We ran MACE-MPA-0 (machine-learned potential) on cubic ThB$_{6}$ (space group Pm$\bar{3}$m) (remark: without LO-TO splitting) and found that its highest optical phonon frequency at Γ is 1335 1/cm.

When orthorhombic NaLiB$_{2}$F$_{8}$ (space group Amm2) is calculated with PET-MAD-S 1.6 (machine-learned potential) (remark: without LO-TO splitting), the highest optical phonon frequency at Γ is 1084 1/cm.

When LaHF (space group F-43m) (at 12 GPa) is calculated with PBE (remark: without LO-TO splitting), the highest optical phonon frequency at Γ is 977 1/cm.

We ran PET-OMat-S (machine-learned potential) on Mg3HgSeTe3 (space group R3m) (remark: without LO-TO splitting) and found that its highest optical phonon frequency at Γ is 269 1/cm.